DFT results

| compound | space group | functional | remark | magnetic moment [μB per atom] |
|---|---|---|---|---|
| Ba$_8$Ta$_{16}$O$_{24}$(PTeO$_3$)(PO$_4$)$_{15}$ | R3 | DFT-r2SCAN | - | 0.0 |
| CaMg26O27 | Fm-3m | r²SCAN+rVV10 | - | 0.0 |
| Al$_7$IrW$_{12}$O$_{48}$ | P1 | DFT-r2SCAN | the magnetic order is undecided | 0.0 |
| AcNi$_2$As$_2$ | I4/mmm | DFT-r2SCAN | - | 0.0 |
| K6Bi2O | C2/m | r²SCAN+rVV10 | - | 0.0 |
| Cu(HSO$_4$)$_2$ | P-1 | r²SCAN+U+rVV10 | the magnetic order is undecided | 0.0 |
| Cu$_2$AuBe$_2$ | I4/mmm | DFT-r2SCAN | - | 0.0 |
| Sc$_6$WC$_6$ | R-3 | DFT-r2SCAN | - | 0.0 |
| In$_2$(CN$_2$)$_3$ | P-31m | DFT-r2SCAN | - | 0.0 |
| Zr$_{12}$Al$_3$N$_4$ | Pmm2 | DFT-r2SCAN | - | 0.0 |
| Na$_2$HgSiSe$_4$ | I-4 | r²SCAN+rVV10 | - | 0.0 |
| CaYFeNbO6 | P21 | DFT-r2SCAN | - | 0.0 |